crystal  symmetry  case  functional  remark  result
COS adsorbed on bare cubic TaN(100), distorted  -  coverage 0.65 per nm², intact  vdW-DF2  the same calculation in r2SCAN+rVV10 missed its lab check; the clean slab has a lower form in this method; the thin slab distorts; the surface is metastable, as it has a lower form; a bond of the surface opens  E_ads (negative for stable adsorption) -2.08 eV
surface-hydroxylated α-Al2O3(0001) with bridge-bonded OH at an areal density of 15.3 nm⁻²  -  band of the antisymmetric Mo-F stretch of F bonded to Mo (4 modes per cell) at the reacting site before the step O-MoF5* + H2O → O-MoF4(OH)* + HF (earlier: MoF6 binds at O-H and loses F as HF), 1.4 nm² cell  r2SCAN+rVV10  not checked against measurements; less sure, as it couples to atoms that were held  IR band intensity per simulation cell (electric field along the surface normal) 33 km/mol
amorphous 2:2:1 indium-gallium-zinc oxide  -  O atom (bonded to 3 Ga at 1.88 to 1.91 Å), defect-free, quenched sample 1  r2SCAN meta-GGA  such values missed their lab check; a learned potential made the glass  oxygen-17 quadrupolar coupling C_Q 5.78 MHz; electric field gradient asymmetry parameter 0.65
the reaction H2* → 2 H* on Ru(0001) precovered with 2.9 tmm per nm²  -  1.02 nm² cell, tmm: trimethylenemethane  r2SCAN+rVV10//rev-vdW-DF2  the same calculation in rev-vdW-DF2 missed its lab check on clean surfaces' barriers; an adsorbed state may be short-lived  activation barrier relative to the adsorbed reactant 0.03 eV
orthorhombic TiSi2  Fddd  freestanding NW (wire axis ∥ [001], D = 1 nm), with a the shortest axis and c the longest, 48 atoms per repeat, as Ti16Si32  RPBE on rescaled r2SCAN geometries  not checked against measurements; partly reconstructed from the ideal cut  energy per atom relative to the bulk crystal at 0 K 0.592 eV atom⁻¹; excess energy per unit nominal surface area at 0 K 1.66 J m-2
diamond (C)  -  H_i, net spin 1 μB at charge 0 and 0 μB at charge -1  r2SCAN meta-GGA  such values missed their lab check  structural relaxation energy of the q = 0 state from the atomic positions of the q = -1 state 0.10 eV; Huang-Rhys parameter for charge state 0, from the relaxed geometry of charge state -1 0.85; ħω_eff, charge state q = 0, along the 0/-1 configuration coordinate 118 meV; structural relaxation energy of the q = -1 state from the atomic positions of the q = 0 state 0.11 eV; Huang-Rhys parameter for charge state -1, from the relaxed geometry of charge state 0 0.89; ħω_eff, charge state q = -1, along the 0/-1 configuration coordinate 120 meV
Rh Σ5 (001) twist GB (fcc) with F  -  one solute atom per 0.72 nm²  r2SCAN meta-GGA  only its sign was checked against measurements  Rice-Wang change in work of separation per solute atom, solute left in its as-cleaved position (negative if embrittling) -2.09 eV; ΔW_sep (solute at its as-cleaved surface site) -0.46 J m-2
the gas-phase dissociative ionization e⁻ + SiCl3I → SiCl2I + Cl⁺ + 2 e⁻  -  -  PBE0-D3(BJ)//ωB97X-D3(BJ)  not checked against measurements  thermodynamic threshold (T = 0 K) 17.39 eV
an extra Cu atom in organosilicate glass (SiCOH) with one methyl group to each Si  -  charge -1, mean over cells' lowest sites  r2SCAN meta-GGA  the glass is a bond-switching model  Bader charge on the Cu atom 0.18 e; total spin magnetic moment 0 Bohr magnetons
Ni(cyclo[CCHCHCHCH])Cp adsorbed on Ni(111)  -  -  rev-vdW-DF2  -  d_min(Ni_ads-Ni_surf) 2.42 angstrom; d(C_ads–Ni_surf), shortest 1.97 angstrom; longest intra-adsorbate Ni-C bond length 2.17 angstrom; longest C-C bond length in the adsorbate 1.48 angstrom
aqueous cleavage of the Ge-O bond of Ge(OH)3-OSiH3 (a cluster model of SiGe's oxide) by HF2⁻ with NH4⁺  -  3 further explicit waters, etchant at 1 mol/L, its parts already together, associative path  r2SCAN-D4/SMD//B3LYP-D4  this method missed its lab check; the change with temperature is unreliable; the vibrations don't confirm a saddle  log10 of the Eyring rate constant per bond (s⁻¹) at 80 °C and 1 M preassociated etchant 7.7
wurtzite AlN  P63mc  vacancy of Al, charge -2, spin 1/2, about Cs symmetry, nucleus: Al with 4 N at 1.88 to 1.90 Å, 4.62 Å from the atom with the most spin, mean of 2 alike  HSE06 hybrid DFT  -  Voronoi spin population of the atom 0.003 electrons; p-orbital spin population in the atom's PAW sphere 0.002 electrons; atomic d spin population ρ_d (PAW sphere) 0.001 electrons
aqueous conversion of [Co(C4H4O6)(H2O)4]⁺ (octahedral, singlet, ligand bound by 1 alcohol O and 1 carboxyl O, protonated at alcohol O and carboxyl O) to [Co(C4H4O6)(H2O)3]⁺ (octahedral, singlet, ligand bound by 1 alcohol OH and 2 carboxyl O, protonated at alcohol O and coordinated alcohol O)  -  balanced by liquid water; ligand, in any protonation state: L-tartrate  PBE0-D3(BJ)/SMD//B3LYP-D4 with no outer waters  not checked against measurements  standard Gibbs energy change (ΔG°, 25 °C) 13.1 kJ/mol
Al-terminated γ-TiAl(110) with one Ti atom replaced by C at a depth of 4.2 Å  -  indices of the four-atom cell, C relaxes off the site  BEEF-vdW on rescaled rev-vdW-DF2 geometries  the same calculation in rev-vdW-DF2 missed its lab check on pure metals  ΔE_f(C_Ti) vs. CH4(g) − 2 H2(g) and solid Ti 2.80 eV
otherwise adsorbate-free β2(2×4) GaAs(001)  -  reaction H2(g) + CH3* → H* + CH4(g) (exchange with a surface group; the molecule's H atom bonds to the surface group's C atom, and the rest of the molecule stays on the surface) at a surface Ga atom at the trench's edge, a neighbouring As bears H, 2.55 nm² cell  HSE06-D3(BJ)//r2SCAN+rVV10  not checked against measurements  ΔE_ads before reaction (negative if bound) -0.12 eV; reaction energy from separated reactants to separated products -0.27 eV; reaction energy ΔE, separated reactants → adsorbed products (before desorption) -0.53 eV; desorption energy of the gas-phase product 0.26 eV
interstitial B at the Σ3 (112)[1-10] symmetric tilt grain boundary in L12 Al3Sc  -  one solute atom per 1.64 nm²  r2SCAN meta-GGA  not checked against measurements; the host has moments that may be an artifact; the cut leaves faces that lie above the crystal's plain ones  Rice-Wang change in work of separation per solute atom, solute left in its as-cleaved position (negative if embrittling) 0.24 eV; ΔW_sep (solute at its as-cleaved surface site) 0.02 J m-2; bulk-to-free-surface segregation energy of an interstitial solute in Al3Sc, solute left as cleaved (negative ⇒ segregation favoured) -0.97 eV
the second transition state in the aqueous cleavage of the Ge-H bond of GeH(GeH3)F-H (a cluster model of germanium) by F⁻  -  3 further explicit waters, etchant at 1 mol/L, associative path; at this point: Ge-H breaks and H transfer  ωB97M-V/SMD//B3LYP-D4  -  Ge–H(leaving group) Wiberg bond index 0.20; charge of the central Ge in Knizia's intrinsic atomic orbital scheme 1.06 e; IAO charge on the leaving H -0.24 e
a-In-Zn-O (cation ratio In:Zn = 1:3)  -  Zn atom (neighbours O at 1.89, 1.96 and 2.01 Å; nearest metal In at 2.86 Å; 2.28 Å from the defect) at an O vacancy (charge +1; the missing O was bonded to 4 Zn; nearest metals Zn at 1.9 Å, Zn at 2.1 Å, Zn at 2.3 Å, Zn at 2.4 Å and Zn at 3.4 Å)  LAK on r2SCAN geometries  a learned potential made the glass; the structure isn't a minimum in HSE06; it may ionize in a larger cell; this form is never the stable one in HSE06  integrated s spin density within the atom's PAW sphere 0.004 electrons; p-orbital spin population in the atom's PAW sphere 0.011 electrons; spin-up minus spin-down d occupation in the atom's PAW sphere 0.010 electrons
α-quartz SiO2  -  N_O–F_i pair, charge -1, spin 1/2, about C1 symmetry, nucleus: O with 2 Si at 1.61 Å, 3.35 Å from the atom with the most spin  HSE06 hybrid DFT  -  principal component of A(¹⁷O) with the smallest absolute value -1.58 MHz; oxygen-17 hyperfine interaction tensor eigenvalue with the middle absolute value -1.61 MHz; principal component of A(¹⁷O) with the largest absolute value -3.83 MHz; core spin-polarisation contribution to A_iso(¹⁷O) 0.35 MHz
chlorine-on-oxygen substitutional defect in amorphous indium-gallium-zinc oxide (In:Ga:Zn molar ratio of 3:2:1)  -  mean over sites, Fermi level at the conduction band minimum, against ½Cl2 and ½O2  HSE06 hybrid DFT  a learned potential made the glass; not checked against measurements  ΔE_f (charge +1) 1.78 eV
GaN(0001), with NH2 on three in four of the top Ga atoms and NH3 on the rest  -  surface N atom (bonded to 4 Ga; 2.6 Å below the surface's top heavy atom; one of 12 alike)  r2SCAN ΔSCF on r2SCAN+rVV10 geometries  its lab check passed, but had no case like this; the slab has an unscreened polarization field; the slab's own field lowers the top's lines by roughly 0.2 eV against the substrate's  binding energy offset of the nitrogen 1s photoemission peak from the substrate's own peak -0.02 eV; initial-state contribution to the substrate-referenced nitrogen 1s binding-energy shift -0.13 eV
splitting of Si(OSiH3)F2-OSiH3 (model cluster for SiO2) at its Si–O bond by aqueous HF with two etchant molecules taking part  -  3 further explicit waters, etchant at 1 mol/L, its parts already together, associative path  ωB97M-V/SMD//B3LYP-D4  this method missed its lab check  ΔG of the reactant complex vs. separated reactants (25 °C) 34.4 kJ/mol; relative Gibbs energy of TS1 (Si-F formation, 25 °C, separated reactants taken as zero) 41.7 kJ/mol; Gibbs free energy at 25 °C of adduct intermediate Int1 referenced to the infinitely separated reactants 30.4 kJ/mol; Gibbs free energy of the second intermediate (adduct) relative to the separated reactants at 25 °C 40.8 kJ/mol; free energy of the third transition state (Si-O bond breaking) with respect to the isolated reactants at 25 °C 47.7 kJ/mol; Gibbs free energy change from the separated reactants to the product complex at 25 °C 10.9 kJ/mol
a-In-Zn-O (cation ratio In:Zn = 1:1)  -  In atom (bonded to 5 O at 2.09 to 2.28 Å), defect-free, quenched sample 2  LAK on r2SCAN geometries  such values missed their lab check, which had only other elements; a learned potential made the glass  quadrupole coupling constant C_Q of ¹¹⁵In 241 MHz
Ge_Si defect in the topmost plane of the Si-terminated (110) surface of Mo3Si  -  -  rev-vdW-DF2  this method missed its lab check on pure metals  substitutional formation energy E_form (Ge supplied by solid germanium, Si removed to solid silicon) -0.05 eV; energy change on moving the impurity to this site from an equivalent site 3.2 Å below the surface -0.69 eV
gaseous SeCl(SH)  -  name: chloro(sulfanyl)selenium  ωB97M-V without VV10//ωB97X-D3(BJ)  -  magnitude of the dipole moment 1.62 D
amorphous InGaZnO4 of low density (5.24 g/cm³)  -  In atom (bonded to 6 O; 3.85 Å from the defect) at an O vacancy holding one H (charge -1; as H on metal; the missing O was bonded to 2 In, 1 Ga and 1 Zn; nearest metals Zn at 1.8 Å, Ga at 1.9 Å, In at 2.0 Å, In at 2.6 Å and In at 3.8 Å)  LAK on r2SCAN geometries  such values missed their lab check, which had only other elements; a learned potential made the glass; it may ionize in a larger cell; metals trap two of the electrons, and in HSE06 such forms are almost never as stable as charge +1  quadrupole coupling constant C_Q of ¹¹⁵In -172 MHz
two-atom system of uncharged Co and Bi in free space  -  lowest electronic state found  scalar-relativistic r2SCAN  -  ε_HOMO(R = 0.8 Å) -4.83 eV; ε_HOMO(R = 0.9 Å) -5.71 eV; ε_HOMO(R = 1 Å) -5.58 eV; ε_HOMO(R = 1.1 Å) -4.92 eV; ε_HOMO(R = 1.2 Å) -5.12 eV; ε_HOMO(R = 1.3 Å) -4.62 eV
amorphous Si3N4 slab terminated by NH2 (4.3 nm⁻²) and NH (4.3 nm⁻²)  -  Cl atom (in Cl3Hf; bonded to Hf; one of 3 alike) of the adsorbed product of the step N-H* + HfCl4 → N-HfCl3* + HCl, coverage 0.86 per nm²  PBEsol ΔSCF on r2SCAN+rVV10 geometries  its lab check passed, but had no case like this; one small patch, and a learned potential made the glass; the surface is metastable, as it has a lower form; the product may have lower forms  BE(Cl 2p3/2) relative to E_vac of the surface prior to adsorption (single-line experimental calibration) 202.62 eV
monoclinic (P21/c) Hf0.5Zr0.5O2 with La on 12.5% of the cation sites and Nb on 12.5% of the cation sites  -  stress-free, one quasi-random Hf12Zr12La4Nb4O64 cell  HSE06 on r2SCAN+rVV10 geometries  not checked against measurements  ΔE vs. Pca2_1 -21.0 meV per formula unit
native oxide of molybdenum, modeled as amorphous MoO3 with 4.1 OH per nm²  -  MoO2Br2 adsorbed, 1.46 nm² cell  r2SCAN+rVV10  one patch of a glass that a learned potential made  nearest-neighbor distance from the molecule's Mo to surface O 2.37 angstrom; nearest-neighbor distance from the molecule's O to surface H 1.75 angstrom; relative lengthening of the molecule's most elongated Mo-O bond upon adsorption 3 %; net Bader charge of the adsorbed molecule 0.05 e
two-atom system of uncharged Be and Te in free space  -  lowest electronic state found, head-on collision, by centre-of-mass energy  scalar-relativistic LDA  not checked against measurements  r_min at 1 eV 1.560 angstrom; r_min at 3 eV 1.487 angstrom; r_min at 10 eV 1.323 angstrom; r_min at 30 eV 1.087 angstrom; r_min at 100 eV 0.806 angstrom; r_min at 300 eV 0.586 angstrom
monoclinic P21/c ZrO2 with Ce replacing 12.5% of the cations, the Ce filling neighbouring cation planes one after another, normal to the polar phase's c axis  -  stress-free, Zr28Ce4O64 cell  r2SCAN+rVV10  -  monoclinic cell angle 98.7 degrees; cell volume normalized per cation site 35.97 Å³